With DFT (r2SCAN), we obtain for melilite-type Na2LiBe2F7(1 0 1) surface an ionisation energy of 8.44 eV.
With r²SCAN+rVV10, we obtain for Pb2Bi2Te2Se2S(0001) surface (P-3m1, no. 164) an ionisation energy of 5.61 eV.
Calculations on NOF3(0 0 1) surface (P2_1/c, no. 14) with r²SCAN+rVV10 yield an ionisation energy of 10.08 eV.
Calculations on InNbBr6(0001) surface (P312, no. 149) with r²SCAN+rVV10 yield an ionisation energy of 5.48 eV.
Calculations on LiGeTaO5(1 0 0) surface (P2_1/c, no. 14) with r²SCAN+rVV10 yield an ionisation energy of 6.63 eV.
Calculations on MgCdS2(1 1 2) surface (P-4m2, no. 115) with DFT (r2SCAN) yield an ionisation energy of 6.51 eV.
Calculations on SnAs(2 0 -1) surface (C2/m, no. 12) with DFT (r2SCAN) yield an ionisation energy of 5.17 eV.
With r²SCAN+rVV10, we obtain for the (1 0 1) facet of (SF3)(BF4) (Pnma, no. 62) an ionisation energy of 8.93 eV.
Calculations on BaZnO2(0 0 1) surface (Pbca, no. 61) with r²SCAN+rVV10 yield an ionisation energy of 3.84 eV.
With DFT (r2SCAN), we obtain for NF3(11-20) surface (R3m, no. 160) an ionisation energy of 8.76 eV.
Calculations on cubic perovskite BaSiO3(1 1 0) surface with DFT (r2SCAN) yield an ionisation energy of 5.24 eV.
With DFT (r2SCAN), we obtain for Si2Te3(0 0 1) surface (C2, no. 5) an ionisation energy of 5.30 eV.
With DFT (r2SCAN), we obtain for the (11-20) surface of Zn3InPTe3 (R3m) an ionisation energy of 5.39 eV.
Calculations on tetragonal TlS(1 1 0) surface (I4/mcm, no. 140) with r²SCAN+rVV10 yield an ionisation energy of 4.70 eV.
With DFT (r2SCAN), we obtain for Zn3Ti4Mo3O20(0 1 0) surface (P2/c, no. 13) an ionisation energy of 7.26 eV.
With r²SCAN+rVV10, we obtain for Re4PS8Br2(0 0 1) surface (P-1, no. 2) an ionisation energy of 6.05 eV.
With DFT (r2SCAN), we obtain for the (10-12) surface of Mg2VO3 (P-3m1) an ionisation energy of 1.82 eV.
Calculations on the (100) surface of Ti6Sn7O26 (P21/c) with DFT (r2SCAN) yield an ionisation energy of 7.08 eV.
With DFT (r2SCAN), we obtain for Li5Al10Nb3V2N20(1 0 1) surface (P2_1, no. 4) an ionisation energy of 4.29 eV.
With r²SCAN+rVV10, we obtain for Mg8CuAg7Sb8(2 0 -1) surface (C2, no. 5) an ionisation energy of 4.35 eV.
Calculations on NiPtO3(0 0 1) surface (P2_1/c, no. 14) with DFT (r2SCAN) yield an ionisation energy of 6.00 eV.
Calculations on the (100) surface of ZnGeAs2 (Pbam) with r²SCAN+rVV10 yield an ionisation energy of 4.80 eV.
Calculations on Li2TaNbO4(1 0 0) surface (Pmma, no. 51) with r²SCAN+rVV10 yield an ionisation energy of 2.03 eV.
Calculations on MgBeF4(1 1 2) surface (Cmcm, no. 63) with r²SCAN+rVV10 yield an ionisation energy of 9.46 eV.